DFT results

DFT-PBEsol gives Ag2CdSnSe4 (Aem2) a formation energy from the elements of -0.23 eV/atom. As measured, Ag2CdSnSe4 (orthorhombic, Cmc21) has a formation enthalpy of -300.8 kJ/mol (298 K, EMF). MACE-MPA-0 (machine-learned potential) gives Pd5Ge (Cmme) a formation energy from the elements of -0.25 eV/atom. MACE-MPA-0 (machine-learned potential) gives V2TiZr2N5 (R3m) a formation energy from the elements of -1.40 eV/atom. DFT (LDA) gives Ag7Cu (Fm-3m) a formation energy from the elements of 0.05 eV/atom. hybrid DFT (HSE06) gives Cd3SnO (Pm-3m) a formation energy from the elements of -0.12 eV/atom. vdW-DF2 gives Cu3AsSeS3 (Ama2) (remark: doubtful: it includes the strain energy of another functional's geometry) a formation energy from the elements of -0.15 eV/atom. DFT (r2SCAN) gives MgPdRuGe2 (I-4m2) a formation energy from the elements of -0.31 eV/atom. SevenNet-l3i5 (machine-learned potential) predicts that ordered Fe3Sn0.5Si0.5 (R-3m) has a formation energy from the elements of -0.16 eV/atom. hybrid DFT (HSE06) predicts that MgZnPb (P6_3/mmc) has a formation energy from the elements of 0.05 eV/atom. hybrid DFT (HSE06) gives CaHfSe3 (Amm2) a formation energy from the elements of -1.51 eV/atom. vdW-DF-cx gives CaSnSb2O8 (C2/m) a formation energy from the elements of -1.73 eV/atom. rSCAN predicts that Pb3SSe2 (P-3m1) (remark: doubtful: it includes the strain energy of another functional's geometry) has a formation energy from the elements of -0.67 eV/atom. rSCAN predicts that WMn2Ge (P4/mmm) has a formation energy from the elements of 0.15 eV/atom. PET-OMAD-S (machine-learned potential) predicts that ordered CdBe2Se1.5S1.5 (P1) has a formation energy from the elements of -0.79 eV/atom. DFT-PBEsol predicts that RuCu2Al3 (P-3m1) has a formation energy from the elements of -0.40 eV/atom. DFT-PBEsol gives Au2HgSnS2Te2 (Fmm2) a formation energy from the elements of -0.06 eV/atom. AM05 gives Cu2GeSSe2 (Cmc2_1) (remark: doubtful: it includes the strain energy of another functional's geometry) a formation energy from the elements of -0.22 eV/atom. hybrid DFT (HSE06) predicts that PbCd3S4 (Cm) has a formation energy from the elements of -0.62 eV/atom. DFT (r2SCAN) predicts that Ag4Zn2TiGeSe8 (C2) has a formation energy from the elements of -0.55 eV/atom. PET-OMat-S (machine-learned potential) gives Hg5Cd2Te7 (R-3m) a formation energy from the elements of -0.08 eV/atom. DFT-PBEsol predicts that BaAs (P6_3/mmc) has a formation energy from the elements of -0.99 eV/atom. DFT-PBEsol gives Sr2RuSe4 (I4/mmm) a formation energy from the elements of -0.99 eV/atom. DFT-PBEsol gives Lu3O4Br (P4/mmm) a formation energy from the elements of -3.22 eV/atom. DFT-PBEsol gives Fe2GaSi (P4/mmm) a formation energy from the elements of -0.41 eV/atom.